First-principles data

Crystal & Symmetry & Method & Percent change of axes for 1 percent of volume (a) & Percent change of axes for 1 percent of volume (b) & Percent change of axes for 1 percent of volume (c) \\
\hline
In4 Ni1 Sr1 & Cmcm, No. 63 & DFT (r2SCAN) & 0.26 & 0.38 & 0.35 \\